Calculated properties

WMoSe2Te2 [P3m1], Ta substituting for W, under +2.25% of biaxial strain in the (0001) plane, 1 in 4 by rev-vdW-DF2 → cell length a 3.463 Å, lattice constant c 13.33 Å, average of the 6 shortest interatomic distances from the doping site 2.676 Å, volumetric strain based on volume per atom -0.855 %